Calculated properties

Task: estimate the PBEsol result for Mn3GaVSe8 (R3m) (+1% biaxial strain in the (0001) plane, other dimensions held) (remark: doubtful).
Answer: mean nearest-neighbor separation 2.397 Å, shortest Mn nearest-neighbour distance 2.388 Å and distance from manganese to the furthest atom in its first coordination sphere 2.875 Å

Task: estimate the MACE-MPA-0 (machine-learned potential) result for PtPdCo₃ (Imm2, #44) (remark: without LO-TO splitting).
Answer: highest optical phonon frequency at Γ 228 1/cm

Task: estimate the WC result for Cu2TiS2Te (Imm2).
Answer: electron band mass 1.95 m_0

Q: What does r²SCAN give for PtPdCo₆Si₄ (Pm, #6)?
A: The volume per atom is 11.5 A^3/atom.

Q: What does r²SCAN give for AcMnTeO₆ (P3̄1m, #162) (remark: not the ground state)?
A: The volumetric mass density is 6.460 g/cm³, the mean nearest-neighbor separation is 2.033 Å, the cell parameter a is 5.303 Å and the unit-cell parameter c is 10.67 Å.

Q: What does r²SCAN give for Hf3ZrO8 (Amm2) (+2% biaxial strain in the (001) plane)?
A: The lowest Γ-point phonon frequency excluding acoustic modes (imaginary reported as negative) is -51.07 1/cm, the ε_∞ (isotropic average) is 4.840 and the mean long-wavelength refractive index is 2.200.

Task: estimate the HSE06 result for Zr₆CBi (R3̄, #148).
Answer: c33 197.6 GPa, c44 60.58 GPa, Poisson's ratio (Hill) 0.269, v_L (polycrystal) 5.105 km s⁻¹, polycrystalline transverse sound velocity 2.871 km s⁻¹ and Debye temperature from elastic constants 343.4 K

Q: What does TM give for RhCo₂Pt₂Al₅ (P4/mmm, #123)?
A: The enthalpy of formation is -0.80 eV atom⁻¹.